Computed values

YAu3Zn2 (space group Pmmn)
functional: r2SCAN meta-GGA
volume: 18 A^3/atom

V₃Te₂Br₄(0001) surface (space group P3̄m1)
functional: r²SCAN+rVV10
work function: 4.9 eV

TlSi₁₇Sb (space group P3m1)
functional: r2SCAN meta-GGA
magnetic moment per atom: 0.0 μB/atom

VO(HCO₂)₂ (space group P42₁2)
functional: r²SCAN+U+rVV10
remark: the magnetic order is undecided
max. atomic moment: 0.73 μB
magnetization: 0.09 T
energy by which FM order is favored over the best competing order: 0.0 meV per magnetic atom

Ga₅Al₄SbAs₈ (space group Imm2)
functional: HSE06 hybrid DFT
volume: 24 A^3/atom

La₃NiAlS₇ (space group P6₃)
functional: HSE06 hybrid DFT
calculated energy gap: 3.0 eV

Cs₂Sc₄O₇(023) surface (space group Cmc2₁)
functional: r²SCAN+rVV10
specific surface energy: 1.0 J/m²

CuSc₇Zr₈N₁₆ (space group P3̄m1)
functional: r2SCAN meta-GGA
formation energy from the elements: -2.0 eV/atom

Tb₂CdS₄(310) surface (space group Fd3̄m)
functional: r2SCAN meta-GGA
specific surface energy: 0.7 J/m²

CaHg₂Cd₂O₄(OH)Cl (space group C2/m)
functional: r²SCAN+rVV10
volumetric mass density: 6.89 g cm⁻³
energy relative to competing phases: 62 meV atom⁻¹
cohesive energy of the solid: 3.35 eV/atom

Rb₇InTe₄ (space group R3̄m)
functional: r²SCAN+rVV10
formation energy from the elements: -1.0 eV/atom

HfTiSb (space group I4/mmm)
functional: r2SCAN meta-GGA
volume: 20 A^3/atom

AgSnF₆ (space group P1̄)
functional: r²SCAN+rVV10
B_0: 35 GPa

GaReO₅ (space group Pnma)
functional: r2SCAN meta-GGA
magnetic moment per atom: 0.0 μB/atom

CdZnIn₄Se₄S₄ (space group F4̄3m)
functional: r²SCAN+rVV10
B_0: 72 GPa

alpha2-trititanium aluminide
functional: r2SCAN meta-GGA
magnetic moment per atom: 0.0 μB/atom